First-principles data

Q: What does rev-vdW-DF2 give for CH2CO on W(110)?
A: The nearest-neighbour C_ads–W_surf distance is 2.10 Å, the nearest-neighbour O_ads–W_surf distance is 2.08 Å, the longest C-H bond length in the adsorbate is 1.10 Å, the d_C–C of the adsorbed species is 1.42 Å and the length of the C–O bond in the adsorbed state is 1.43 Å.